Simulation summary

amorphous InGaZnO4 (cooled at 270 K/ps), 20 non-hydroxyl O atoms (those within 4 Å of the defect) at an O vacancy holding two H (charge +2; as one H on metal and a hydroxyl; the missing O was bonded to 2 Ga and 1 Zn; nearest metals Ga at 1.8 Å, Zn at 1.9 Å, Ga at 2.4 Å, In at 2.8 Å and Zn at 3.6 Å); DFT (r2SCAN) (remark: not checked against measurements; a learned potential made the glass; includes a lasting rearrangement of the glass; without the cell's charged background, about 0.2 eV higher per unit of positive charge); mean O 1s binding energy shift in the initial-state approximation, relative to the same atoms without the defect: 0.05 eV